We ran r2SCAN+rVV10 shifted to the HSE06 gap on C16H17CuNO4S (space group P-1) and found that its onset of direct absorption at 1 per μm is 3.45 eV, its calculated onset above band gap is 0.44 eV, its onset of direct absorption at 10 per μm is 4.12 eV, its direct absorption at 589 nm is 0.00 per μm and its efficiency of an ideal solar cell 0.5 μm thick by direct absorption is 0.6 %.
We ran r2SCAN+U shifted to the HSE06 gap on MoCaKF6 (space group P-31c) and found that its onset of direct absorption at 1 per μm is 7.08 eV, its calculated onset above band gap is 2.51 eV, its onset of direct absorption at 10 per μm is 8.42 eV, its direct absorption at 589 nm is 0.00 per μm and its efficiency of an ideal solar cell 0.5 μm thick by direct absorption is 0.0 %.
When V4Ba3O13 (space group C2/c) is calculated with r2SCAN shifted to the HSE06 gap, the onset of direct absorption at 1 per μm is 4.62 eV, the calculated onset above band gap is 0.05 eV, the onset of direct absorption at 10 per μm is 5.08 eV, the direct absorption at 589 nm is 0.00 per μm and the efficiency of an ideal solar cell 0.5 μm thick by direct absorption is 0.0 %.
We ran r2SCAN+U shifted to the HSE06 gap on BaLa2Cr2O7 (space group I4/mmm) and found that its onset of direct absorption at 1 per μm is 4.17 eV, its calculated onset above band gap is 0.46 eV, its onset of direct absorption at 10 per μm is 4.82 eV, its direct absorption at 589 nm is 0.00 per μm and its efficiency of an ideal solar cell 0.5 μm thick by direct absorption is 0.0 %.
We ran r2SCAN shifted to the HSE06 gap on MgBe2N2 (space group P-3m1) and found that its onset of direct absorption at 1 per μm is 6.59 eV, its calculated onset above band gap is 1.19 eV, its onset of direct absorption at 10 per μm is 7.24 eV, its direct absorption at 589 nm is 0.00 per μm and its efficiency of an ideal solar cell 0.5 μm thick by direct absorption is 0.0 %.
We ran r2SCAN+U shifted to the HSE06 gap on AuCoNa2O4 (space group Amm2) and found that its onset of direct absorption at 1 per μm is 3.85 eV, its calculated onset above band gap is 0.32 eV, its onset of direct absorption at 10 per μm is 4.09 eV, its direct absorption at 589 nm is 0.00 per μm and its efficiency of an ideal solar cell 0.5 μm thick by direct absorption is 0.3 %.
We ran r2SCAN shifted to the HSE06 gap on Ti6Rb2O13 (space group C2/m) and found that its onset of direct absorption at 1 per μm is 4.50 eV, its calculated onset above band gap is 0.15 eV, its onset of direct absorption at 10 per μm is 4.68 eV, its direct absorption at 589 nm is 0.00 per μm and its efficiency of an ideal solar cell 0.5 μm thick by direct absorption is 0.0 %.
When Cr3In2F8 (space group P-1) is calculated with r2SCAN+U+rVV10 shifted to the HSE06 gap, the onset of direct absorption at 1 per μm is 2.80 eV, the calculated onset above band gap is 0.10 eV, the onset of direct absorption at 10 per μm is 3.44 eV, the direct absorption at 589 nm is 0.00 per μm and the efficiency of an ideal solar cell 0.5 μm thick by direct absorption is 6.2 %.